Simulation summary

r2SCAN+D3(BJ)-ATM gives P substituting for O (site 4 of 6) in AlNbO4 (space group P2) (1 in 24) (remark: doubtful: it includes the strain energy of another functional's geometry) a substitutional energy of 6.28 eV. HSE06 gives a V_H (q = 0) center (1-fold site) in PdCs3H5 (space group P4/mbm) (supercell of 36 atoms) a calculated largest energy gap near the Fermi level of 1.591 eV, a calculated HOMO-LUMO energy gap ΔEHL of 1.591 eV, a total magnetization of the cell of 1 Bohr magnetons and a highest spin magnetic moment among all atomic sites of 0.199 Bohr magnetons. HSE06 predicts that the (001) facet of GaPd6Ca2 (space group C2/m) (film thickness 17.6 Å) has a calculated band gap of 0.00 eV. HISS gives the (010) facet of Cd3SSe2 (space group Cc) (film thickness 19.1 Å) an electron affinity of 4.29 eV.